Computed values

Task: estimate the ωB97X-D3(BJ) result for the insertion reaction SiH2Cl2 + SiF2 → SiH2ClSiClF2 in the gas phase.
Answer: Si-Cl distance (broken bond, in the product) 3.59 Å, Si-Cl Mayer bond order (broken bond, in the product) 0.03, Si-Si distance (new bond in the product) 2.32 Å, Si-Si Mayer bond order (new bond in the product) 0.91, Si-Cl distance (new bond in the product) 2.03 Å and Si-Cl Mayer bond order (new bond in the product) 1.23

Task: estimate the ωB97X-D3(BJ) result for the gas-phase silylation TS for TiCl4 + Si2H6 → Ti(SiH3)Cl3 + SiH3Cl (on the singlet potential energy surface).
Answer: Si-Cl distance (forming bond) 2.30 Å and Si-Cl Mayer bond order (forming bond) 0.65

Task: estimate the ωB97X-D3(BJ) result for the gas-phase reaction SiCl(CH3)3 + C6H5OH → Si(CH3)3(OC6H5) + HCl (second reactant: a molecular model of a phenolic hydroxyl; surface modeled: an oxidised carbon mask, or a resist).
Answer: Si-Cl distance (reacting bond in the first reactant) 2.08 Å, Si-Cl Mayer bond order (reacting bond in the first reactant) 1.09, Hirshfeld charge on the Si in the first reactant 0.39 e, H-O distance (reacting bond in the second reactant) 0.96 Å and H-O Mayer bond order (reacting bond in the second reactant) 0.96

Q: What does ωB97X-D3(BJ) give for the transition state for the gas-phase reaction of SiCl3(CH2CH2CH3) with Si(OH)(CH3)(OSiH3)2 to give Si(CH3)(OSiH3)2(OSiCl2(CH2CH2CH3)) and HCl (singlet path; second reactant: a molecular model of a silanol beside a methyl; surface modeled: a low-k organosilicate)?
A: The Si-Cl distance (breaking bond) is 2.53 Å, the Si-Cl Mayer bond order (breaking bond) is 0.55, the H-O distance (breaking bond) is 1.05 Å, the H-O Mayer bond order (breaking bond) is 0.65, the Si-O distance (forming bond) is 1.75 Å and the Si-O Mayer bond order (forming bond) is 0.87.